Calculated properties

Calculations on Sn2Ge3C (Imm2) with DFT-PBEsol yield a density of states within about 0.2 eV of the Fermi level of 0.127 states/eV per atom, a shear modulus (Hill average) of 39.49 GPa, a Young's modulus (Hill average) of 99.62 GPa, a Poisson's ratio (Hill average) of 0.261, a longitudinal speed of sound in a polycrystal of 4.548 km/s and a transverse speed of sound in a polycrystal of 2.585 km/s.
Calculations on tetragonal Rh1 Ru2 (I4/mmm) with DFT-r2SCAN yield a density of states within about 0.2 eV of the Fermi level of 0.942 states/eV per atom, a mean Fermi velocity of 5.517 10⁵ m/s, a Drude plasma energy (mean over directions) of 8.684 eV, a Drude plasma energy (in the basal plane) of 9.221 eV, a Drude plasma energy (along c) of 7.495 eV and a resistivity times mean free path, ρλ (mean over directions) of 4.783 10⁻¹⁶ Ω m².
With DFT-r2SCAN, we obtain for hexagonal In1 Ti1 Zr1 (P63/mmc) a density of states within about 0.2 eV of the Fermi level of 1.046 states/eV per atom, a Drude plasma energy (mean over directions) of 3.563 eV, a Drude plasma energy (in the basal plane) of 2.798 eV, a Drude plasma energy (along c) of 4.736 eV, a resistivity times mean free path, ρλ (mean over directions) of 12.05 10⁻¹⁶ Ω m² and a resistivity times mean free path, ρλ (in the basal plane) of 17.23 10⁻¹⁶ Ω m².
With HISS+SOC, we obtain for orthorhombic Ag1 Ba1 Ca1 Ir1 N1 (Imma) (biaxial ε_∥ = -0.5%, (001) plane) a density of states within about 0.2 eV of the Fermi level of 0.396 states/eV per atom, an energy relative to the unstrained cell of 0.810 meV/atom and a mean in-plane stress, positive in tension of -1.081 GPa.
Calculations on rhombohedral N1 Se1 Ti1 Zr1 (R3m) with LDA (VWN) yield a density of states within about 0.2 eV of the Fermi level of 0.564 states/eV per atom and a mean Fermi velocity of 4.052 10⁵ m/s.
Calculations on Cu2HgPbSe4 (I-42m) with optPBE-vdW yield a density of states within about 0.2 eV of the Fermi level of 0.372 states/eV per atom.
With DFT-HSE06, we obtain for hexagonal Cu1 Ge2 Mg4 Pt1 (P-6m2) a density of states within about 0.2 eV of the Fermi level of 0.258 states/eV per atom.
With DFT-PBEsol, we obtain for tetragonal Ir1 Nb2 Pt5 (I4/mmm) a density of states within about 0.2 eV of the Fermi level of 0.961 states/eV per atom.
Calculations on orthorhombic Se1 Ti3 (Cmcm) (in the unit cell of Ti3S) with DFT-PBEsol yield a density of states within about 0.2 eV of the Fermi level of 0.705 states/eV per atom.
With r2SCAN+rVV10, we obtain for rhombohedral Co2 Ge2 Ni1 (R3m) a density of states within about 0.2 eV of the Fermi level of 0.490 states/eV per atom.
Calculations on Cu5In (P-62m) with r2SCAN+rVV10 yield a density of states within about 0.2 eV of the Fermi level of 0.285 states/eV per atom.
With AM05, we obtain for orthorhombic C4 Hf1 Nb2 W1 (Pmmm) a density of states within about 0.2 eV of the Fermi level of 0.335 states/eV per atom.
Calculations on cubic Mo1 V4 W1 (F-43m) with WC yield a density of states within about 0.2 eV of the Fermi level of 0.583 states/eV per atom.
Calculations on tetragonal Mo1 Pt4 W1 (P4/mmm) (+0.8% [001] uniaxial strain) with DFT-PBEsol yield a density of states within about 0.2 eV of the Fermi level of 0.687 states/eV per atom, an energy relative to the unstrained cell of 0.934 meV/atom and a uniaxial stress, positive in tension of 2.538 GPa.
Calculations on TiNiCuAl (F-43m) (at 4 GPa) with SCAN yield a density of states within about 0.2 eV of the Fermi level of 0.468 states/eV per atom and a mean Fermi velocity of 3.474 10⁵ m/s.
Calculations on monoclinic C1 Ge7 (Cm) with GFN1-xTB (tight binding) yield a density of states within about 0.2 eV of the Fermi level of 0.071 states/eV per atom.
With DFT-r2SCAN, we obtain for tetragonal Ba1 Pt1 Sr1 (I4mm) a density of states within about 0.2 eV of the Fermi level of 0.580 states/eV per atom, a Drude plasma energy (along c) of 2.480 eV and a resistivity times mean free path, ρλ (along c) of 40.34 10⁻¹⁶ Ω m².
With r2SCAN+SOC, we obtain for Ru2CoAl4 (R-3m) (+2% uniaxial strain along [11-20], other dimensions held) a density of states within about 0.2 eV of the Fermi level of 0.503 states/eV per atom.
Calculations on orthorhombic Al1 In1 La1 Sn1 (Pmmm) with DFT-HSE06 (remark: doubtful) yield a density of states within about 0.2 eV of the Fermi level of 0.524 states/eV per atom and a mean Fermi velocity of 5.853 10⁵ m/s.
Calculations on MgY3N (Pm-3m) (+3% biaxial strain in the (001) plane) with LDA (VWN) (remark: doubtful: the average over energy may be far from the value at the Fermi level itself, and can even change the other way) yield a density of states within about 0.2 eV of the Fermi level of 0.991 states/eV per atom.
Calculations on monoclinic dititanium trisulfide (C2/m) (in the unit cell of Sc2S3) with DFT-PBEsol yield a density of states within about 0.2 eV of the Fermi level of 0.840 states/eV per atom, a spin polarisation near the Fermi level of 0.69 % and a largest spin moment on one atom of 0.094 μB.
Calculations on Lu2ScInO (P4/mmm) with DFT-HSE06 yield a density of states within about 0.2 eV of the Fermi level of 0.625 states/eV per atom.
With DFT-PBEsol, we obtain for trigonal Ba1 Ge1 Si1 Sr1 Zn2 (P3m1) a density of states within about 0.2 eV of the Fermi level of 0.271 states/eV per atom, a shear modulus (Hill average) of 36.14 GPa, a Young's modulus (Hill average) of 87.60 GPa, an elastic constant C11 of 115.1 GPa, an elastic constant C12 of 24.09 GPa and an elastic constant C13 of 29.61 GPa.
With DFT-PBEsol, we obtain for tetragonal Al1 Ta2 Zn1 (I4/mmm) (in the unit cell of Ta2AuAl) a density of states within about 0.2 eV of the Fermi level of 0.462 states/eV per atom, a Drude plasma energy (mean over directions) of 5.636 eV, a Drude plasma energy (in the basal plane) of 6.229 eV, a resistivity times mean free path, ρλ (mean over directions) of 10.92 10⁻¹⁶ Ω m² and a resistivity times mean free path, ρλ (in the basal plane) of 9.393 10⁻¹⁶ Ω m².
Calculations on hexagonal B1 Nb1 Ru1 (P-62m) with HISS yield a density of states within about 0.2 eV of the Fermi level of 0.444 states/eV per atom.
With r2SCAN+D3(BJ), we obtain for trigonal Nb1 S3 Ta1 Te1 (P3m1) a density of states within about 0.2 eV of the Fermi level of 0.901 states/eV per atom, a shear modulus (Hill average) of 23.51 GPa, a Young's modulus (Hill average) of 61.18 GPa, an elastic constant C11 of 168.7 GPa, an elastic constant C12 of 54.91 GPa and an elastic constant C13 of 10.07 GPa.
With DFT-r2SCAN, we obtain for tetragonal Ba1 Ni2 Sc1 Si2 (P4mm) a density of states within about 0.2 eV of the Fermi level of 0.756 states/eV per atom, a shear modulus (Hill average) of 28.58 GPa, a Young's modulus (Hill average) of 71.61 GPa, an elastic constant C11 of 127.8 GPa, an elastic constant C12 of 18.18 GPa and an elastic constant C13 of 33.41 GPa.
Calculations on rhombohedral C2 Ge5 Sn1 (R3m) (biaxial ε_∥ = +1.5%, (0001) plane) with DFT-r2SCAN yield a density of states within about 0.2 eV of the Fermi level of 0.061 states/eV per atom, an energy relative to the unstrained cell of 4.607 meV/atom and a mean in-plane stress, positive in tension of 2.548 GPa.
With rSCAN, we obtain for cubic Mo3 Pd1 (Pm-3n) (in the unit cell of Nb3Pd) a density of states within about 0.2 eV of the Fermi level of 1.171 states/eV per atom.
Calculations on orthorhombic In1 La2 Si1 (Amm2) with WC yield a density of states within about 0.2 eV of the Fermi level of 1.011 states/eV per atom, a mean Fermi velocity of 2.307 10⁵ m/s, a Drude plasma energy (mean over directions) of 2.647 eV and a resistivity times mean free path, ρλ (mean over directions) of 20.08 10⁻¹⁶ Ω m².
Calculations on trigonal C3 V5 W1 (P3m1) with DFT-HSE06 yield a density of states within about 0.2 eV of the Fermi level of 0.419 states/eV per atom.
With DFT-r2SCAN, we obtain for hexagonal C1 Hf1 Sb1 Ta1 (P63mc) a density of states within about 0.2 eV of the Fermi level of 0.234 states/eV per atom.